First-principles data

1. second transition state in the aqueous cleavage of the Zn-O bond of Zn(OH)(H2O)2-OSn(OH)3 (a cluster model of an oxide of In, Ga, Zn or Sn, such as IGZO or ITO) by H3PO4, 3 further explicit waters, etchant at 1 mol/L, a path on which the metal first binds the new group; at this point: Zn-O breaks: ωB97M-V/SMD//B3LYP-D4 intrinsic atomic orbital (IAO) charge on the Zn center 1.58 e, leaving-oxygen IAO charge -0.94 e